Calculated properties

When magnesium sulfide (P3m1) is calculated with r²SCAN, the formation energy is -1.7 eV/atom. In experiments on MgS (Fm-3m), the formation enthalpy is -347 kJ/mol (298 K).
We ran PBEsol on BaNiCu2 (R3m) (+2% biaxial strain in the (0001) plane) and found that its V/N is 21 Å3/atom.
When Ba2NiAg3Si2 (P3m1) is calculated with PET-OMat-S (machine-learned potential), the V/N is 24 Å3/atom.
When LiVSe2 (P-3m1) (at 4 GPa) is calculated with PET-OMat-S (machine-learned potential), the shear modulus (VRH average) is 21.45 GPa, the isotropic Young's modulus in the Voigt–Reuss–Hill (VRH) scheme is 57.80 GPa, the elastic tensor component C11 is 86.28 GPa, the elastic tensor component C12 is 67.71 GPa, the elastic tensor component C13 is 41.33 GPa and the elastic tensor component C33 is 95.40 GPa.
When TiMo5 (Cmmm) (on the lattice of HfMo5) is calculated with HSEsol+SOC, the average DOS within approximately ±0.2 eV of the Fermi level is 0.394 states/eV per atom.
When Hg2ZnSeTe2 (P3m1) (at 2 GPa) is calculated with Stillinger-Weber (force field), the V/N is 28 Å3/atom.
We ran LDA on Cu2SiSe3 (Cm) (Imm2 order) (remark: doubtful: it includes the strain energy of another functional's geometry) and found that its relative energy E_rel (reference: Cc ordering) is 4.490 meV/atom.
When ordered La2Ti0.5Zr0.5O5 (Amm2) is calculated with LDA (remark: doubtful: it includes the strain energy of another functional's geometry), the formation energy is -3.6 eV/atom.
When HfMoWN3 (Imm2) (at 7.5 GPa) is calculated with HSE06, the average DOS within approximately ±0.2 eV of the Fermi level is 0.356 states/eV per atom.
We ran r²SCAN on Mo3RuCN (Imm2) (-1% uniaxial strain along [100]) and found that its maximum first-shell bond length around ruthenium is 2.158 Å and its average lateral strain is 0.292 %.
When TaVCo2 (P2_1/m) (at 8 GPa) is calculated with r²SCAN, the maximum first-shell bond length around tantalum is 3.222 Å and the volume change is -3.074 %.
We ran PBEsol on ZnSc2GeO6 (P4/mmm) and found that its V/N is 11 Å3/atom.
When Sc3In (Pm-3m) is calculated with optPBE-vdW, the elastic tensor component C44 is 38.42 GPa, the Poisson's ratio ν_H in the Hill approximation is 0.279, the aggregate compressional wave velocity V_P is 4.830 km s⁻¹, the v_t (polycrystal) is 2.674 km s⁻¹ and the Debye temperature derived from elastic moduli is 311.3 K. Experimentally, Sc3In (P63/mmc) has a Debye temperature of 343 K (from elastic constants, sound velocity).
When NaLi2AcP2 (P-3m1) is calculated with SCAN, the E_onset (α = 10 μm⁻¹) is 1.825 eV, the reflectivity at 589 nm is 32.05 %, the real refractive index (589 nm) is 3.440, the k at 589 nm is 0.731, the real refractive index (193 nm) is 1.383 and the k at 193 nm is 2.474.
When LaTlS2 (R-3m) is calculated with PBEsol+U, the calculated E_g^dir is 2.375 eV.
We ran PBEsol on Al6N5As (R3) (+1% biaxial strain in the (0001) plane) and found that its calculated bandgap is 1.9 eV.